Simulation summary

When tetragonal FeSn5 (I4/mcm) is calculated with HSE06 hybrid DFT, the N(E) within ~0.4 eV of EF is 0.436 states/eV per atom, the spin polarization ratio near the Fermi energy is -1.53 % and the highest spin magnetic moment among all atomic sites is 3.314 Bohr magnetons.
We ran r2SCAN meta-GGA on tetragonal Rh4AuCd3 (P4/mmm) and found that its density is 12.08 g/cm³, its average nearest-neighbour interatomic distance is 2.758 Å, its lattice parameter a is 4.521 Å, its c is 6.360 Å and its average distance from the Cd site to its 8 nearest neighbors is 2.768 Å.
When tetragonal UAsSb (P4/nmm) is calculated with DFT (PBEsol), the N(E) within ~0.4 eV of EF is 1.917 states/eV per atom and the highest spin magnetic moment among all atomic sites is 1.724 Bohr magnetons.
We ran r2SCAN meta-GGA on Ag4SnSb (P4mm) and found that its V/N is 21 A^3/atom.
We ran HSE06 hybrid DFT on NiAs-type NbS (P63/mmc) (+3% uniaxial strain along [1-100], other dimensions held) and found that its N(E) within ~0.2 eV of EF is 0.541 states/eV per atom, its Fermi velocity averaged over the Fermi surface is 6.592 10⁵ m/s, its E(ε) − E(0) is 11.29 meV atom⁻¹ and its uniaxial stress (+ tensile, − compressive) is 7.979 GPa.
When monoclinic VMoSiGe3 (Cm) is calculated with r²SCAN+SOC, the formation energy per atom is -0.2 eV atom⁻¹.
We ran HSE06+D3(BJ) on trigonal Pt3ZrTeSe7 (P3m1) (at 2 GPa) and found that its calculated band gap is 0.0 eV.
When unstrained NbCo2 (MgCu2 type, Fd-3m) is measured, the band gap is 0 eV (a metal, no gap). We ran HSE06 hybrid DFT on hexagonal NbCo2 (P63/mmc) (-1.6% biaxial strain in the (0001) plane) and found that its calculated band gap is 0.0 eV.
We ran mBEEF on Co2TaAl (P4/mmm) and found that its calculated band gap is 0.0 eV.
We ran HSE06 hybrid DFT on orthorhombic LaWO4 (Cmmm) and found that its formation energy per atom is -2.5 eV atom⁻¹.
We ran PET-OMAD-S (machine-learned potential) on tetragonal LiCd2ScTe4 (I-42m) and found that its polycrystalline shear modulus in the Voigt-Reuss-Hill approximation is 7.82 GPa, its E_VRH is 21.63 GPa, its C11 is 38.50 GPa, its C12 is 28.94 GPa, its C13 is 27.06 GPa and its C33 is 36.46 GPa.
We ran PET-OMat-S+D3(BJ) (machine-learned potential) on monoclinic ScOF (P21/c) (+1% biaxial strain in the (001) plane) and found that its E(ε) − E(0) is 2.018 meV atom⁻¹ and its mean in-plane stress σ∥ (positive = tensile) is 2.739 GPa.